ordered MoS0.75Se1.25 [P3m1], P3m1 order with 30% unlike pairs
functional: PBE+D3(BJ)
ΔE relative to the P3m1 ordered structure (15% unlike pairs): -2.487 meV/atom